First-principles data

hydroxylated (101) face of α-cristobalite SiO2 with 4.9 OH nm⁻² present as single silanols, band of the antisymmetric C-H stretch of CH3 bonded to N (the higher in wavenumber of 2 such; 5 modes per cell) at the reacting site after the step Mg-O-H* + Hf(NMe2)4 → Mg-O-Hf(NMe2)3* + HNMe2 (earlier: MgCp2 binds at O-H and loses Cp as CpH, then H2O replaces the grafted group's Cp with OH, releasing CpH), A_cell = 1.6 nm²; r2SCAN+rVV10 (remark: the product may have lower forms); mean length of the stretching bonds 1.095 Å; Cartesian force constant between the bond's two atoms (along the bond) 29.2 eV/Å²
β-Si3N4(0001) with 6.0 NH2 and 6.0 NH per nm², band of the N-C stretch of CH2 bonded to C and N (mixed with the C-C stretch of CH3 bonded to C; rock of CH3 bonded to C; the lower in wavenumber of 2 such; one mode per cell) at the reacting site after the step N-H* + Hf(NEtMe)4 → N-Hf(NEtMe)3* + HNEtMe, 1.5 nm² cell; rev-vdW-DF2 (remark: the product may have lower forms); mean length of the stretching bonds 1.457 Å
(110)-oriented silicon with hydrogen surface termination outside the reaction site, band of the Si-Si stretch of SiH3 bonded to Si (mixed with the motion of the slab's own bonds; one mode per cell) at the reacting site after the step SiH3CH3(g) → SiH3* + CH3* (at two bonded surface atoms (bare Si and bare Si)), A_cell = 1.3 nm²; rev-vdW-DF2 (remark: the product may have lower forms); mean length of the stretching bonds 2.368 Å